Calculated properties

| compound | symmetry | functional | enthalpy of formation [eV per atom] |
|---|---|---|---|
| Ta3Ir | #223 | DFT (r2SCAN) | -0.54 |
| RhAl3 | Cmcm | PET-OMat-S (machine-learned potential) | -0.64 |